Simulation summary

formula & space group & system & theory & remark & result \\
\hline
a free-standing (111) film of 5 cation layers cut from polar orthorhombic (Pca21) ZrO2 & - & polar axis c, with 2 H2O taken up on each face and 1 × (H⁺ taken off on the positive face and H⁺ added on the negative face) per 46 Å² cell & r²SCAN on r²SCAN+rVV10 geometries & not checked against measurements; sensitive to the arrangement of H & vacuum level difference between the polar faces (positive minus negative) -0.48 eV \\
interstitial O at the asymmetric 86° grain boundary (8 -9 1 5)/(4 -3 -1 -15) in hcp Ru & - & site ranked 120 of 143 from the most stable by a learned potential, 0.97 solute atoms per nm² & r²SCAN & not checked against measurements; the solute changed the boundary's structure & ΔE_seg (reference: solute at its most stable site in bulk Ru, negative = favourable) -0.58 eV \\
gas-phase dissociative ionization e⁻ + V(OiPr) → V + OiPr⁺ (rearranged) + 2 e⁻ & - & - & ωB97M-V//ωB97X-D3(BJ) & not checked against measurements; a ground state's spin is unsure & thermochemical threshold at 0 K 9.34 eV \\
gas-phase dissociation TiCpMe2 → TiCpMe + CH3 & - & - & B2GP-PLYP-D3(BJ)//ωB97X-D3(BJ) & not checked against measurements & bond dissociation energy (BDE) at 0 K 2.47 eV \\
Sn-doped Ir Σ5 (210)[001] symmetric tilt grain boundary (fcc) & - & one solute per 0.83 nm² of boundary area & r²SCAN & not checked against measurements; the fracture surfaces are metastable & energy change on moving the solute from a substitutional site in bulk Ir to its most stable site on either fracture surface -3.18 eV \\
F⁻ formation from gaseous SiF(NH2)3 by electron-induced ion-pair dissociation, leaving Si(NH2)3⁺ & - & - & ωB97M-V//ωB97X-D3(BJ) & not checked against measurements & thermochemical threshold at 0 K 8.98 eV \\
hydroxylated monoclinic HfO2(-111) surface (2.3 terminal OH/nm², 2.3 bridging OH/nm²) & - & Si atom (bonded to 3 H and Si) of intact adsorbed Si2H6, coverage = 0.76/nm2 & PBEsol ΔSCF on r²SCAN+rVV10 geometries & not checked against measurements & Si 2p3/2 binding energy shift relative to Si bonded to 3 H and Si in gas-phase Si2H6 -1.88 eV \\
clean (111) facet of bixbyite-structured In2O3 & - & Cl atom (in Cl3Hf; bonded to Hf; Cl-Hf 2.37 Å) of the adsorbed product of the step HfCl4 → HfCl3* + Cl*, coverage = 0.56/nm2 & r²SCAN ΔSCF on r²SCAN+rVV10 geometries & not checked against measurements; the product may have lower forms & ΔE_B(Cl 2p3/2) relative to Hf-bonded Cl in HfCl4 gas -3.07 eV; Cl 2p3/2 initial-state shift vs. Hf-bound Cl in HfCl4(g) -2.01 eV; final-state component ΔE_final of the Cl 2p3/2 shift from Cl bonded to Hf in HfCl4 gas -1.06 eV \\
MgAl2O4 spinel & Fd-3m & Cu on Al's site & DD-RSH-CAM & the carriers may be the host's own; a charge may not be stable; this method missed its lab check & highest stable charge state 2 e \\
WBr2 adsorbed on Si-terminated t-WSi2(112) & - & - & r²SCAN+rVV10//rev-vdW-DF2 & the same calculation in rev-vdW-DF2 missed its lab check & formation energy E_f with respect to solid tungsten and gaseous HBr and H2 -2.68 eV \\
regular Si–Si bond near the Si(001)/Si4O5N2 interface & - & 1.0 Å into the Si from interface 1, total charge +1, reaction: among the atoms of Si-H-Si, a step that breaks Si-H and Si-H and forms Si-Si and O-H & HSE06 + transition-state theory with a kT/h prefactor & one path at one site in one model; a more direct path may be much lower; the products have a lower arrangement; not checked against measurements & log10(k_reverse [s⁻¹]) at 125 °C, incl. ZPE 6.1; log10(k_reverse [s⁻¹]) at 400 °C, incl. ZPE 9.1 \\
amorphous SiO2 with 4.1 OH per nm² & - & bis(ethylcyclopentadienyl)ruthenium adsorbed on a full inhibitor layer of benzotriazole (bound by benzotriazole + OH* → C6H4N3* + H2O; 2.1 per nm²), 1.45 nm² cell & transition-state theory on HSE06-D3(BJ)//r²SCAN+rVV10 & not checked against measurements; one patch of a glass that a learned potential made; the slab has a lower form; with estimated vibrations & Arrhenius activation energy for molecular desorption (250 °C) 0.99 eV; lg(k_des/s⁻¹), molecular desorption, T = 150 °C 6.4; lg(k_des/s⁻¹), molecular desorption, T = 250 °C 8.7; lg(k_des/s⁻¹), molecular desorption, T = 350 °C 10.2 \\
bare Rh(111) slab & - & Cl atom (in Cl3Si; bonded to Si, and to Rh of the surface; one of 2 alike) of reacted SiCl4 (split into Cl3Si (on Rh) and Cl (on Rh)), coverage = 1.01/nm2 & RPBE ΔSCF on r²SCAN+rVV10 geometries & its lab check passed, but had no case like this; other products may be lower & E_B(Cl 2p3/2) (E_F = 0, calibrated to one experimental line) 199.07 eV \\
bare a-InGaZnO4 surface & - & Cl atom (bonded to In, and to In of the surface) of intact adsorbed InCl3, coverage = 0.86/nm2 & PBEsol ΔSCF on r²SCAN+rVV10 geometries & its lab check passed, but had no case like this; one small patch, and a learned potential made the glass & Cl 2p3/2 BE (vs. E_vac of the adsorbate-free surface, one-point calibration to experiment) 204.57 eV \\
reaction AlCpI* → AlI* + (Cp)* on Al/Sc-terminated Al3Sc(111) & - & - & rev-vdW-DF2 & this method puts whole depositions too far uphill & reaction energy with each species adsorbed separately -0.53 eV \\
Y-substituted wurtzite Al0.75Sc0.25N (16.7% cation-site substitution) & - & (0001) film, +1% epitaxial strain, one Al28Sc12Y8N48 SQS supercell, single-domain state & GGA-PBEsol & the same calculation in r2SCAN+rVV10 missed its lab check & effective piezoelectric coefficient d33,f of a clamped film along the film normal 19.36 pm/V \\